DFT results

r²SCAN gives Li4PbTiO6 in C2 a volume per atom of 10 A^3/atom.
r²SCAN gives LaNiAs in P-6m2 a volume per atom of 21 A^3/atom.